Computed values

According to PET-MAD-S 1.6 (machine-learned potential), orthorhombic La$_2$TiO$_5$ (-2% biaxial strain in the (001) plane) has an energy relative to the unstrained cell of 5.345 meV/atom and a mean in-plane stress, positive in tension of -2.622 GPa.